First-principles data

Task: estimate the r²SCAN result for tetragonal TiHfN$_2$ [P4/mmm, no. 123].
Answer: K$_0$ 282 GPa

Task: estimate the GFN1-xTB (tight binding) result for orthorhombic ReMoW$_2$S$_8$ [Imm2, no. 44] (remark: doubtful: it relaxed to a cell whose proportions differ from the given one's by over 8%).
Answer: K$_0$ 56 GPa

Task: estimate the PET-OMat-S (machine-learned potential) result for orthorhombic B$_5$N$_3$As$_2$ [Imm2, no. 44].
Answer: K$_0$ 197 GPa

Task: estimate the MACE-MPA-0 (machine-learned potential) result for tetragonal Pd$_4$ZrSrSi$_4$ [P4mm, no. 99].
Answer: K$_0$ 116 GPa

Task: estimate the PET-OMat-S (machine-learned potential) result for orthorhombic AlGa$_3$AsP$_2$Sb [Amm2, no. 38].
Answer: K$_0$ 63 GPa

Q: What does PBEsol give for gamma-TiAl [P4/mmm]?
A: The K$_0$ is 121 GPa.
In the lab, TiAl (γ, P4/mmm) shows a bulk modulus of 110 GPa (298 K).

Q: What does PBEsol give for WSiC2 [P3m1]?
A: The K$_0$ is 244 GPa.

Q: What does PBEsol give for rock-salt TiN [Fm-3m]?
A: The K$_0$ is 302 GPa.
As measured, it has a bulk modulus of 292 GPa.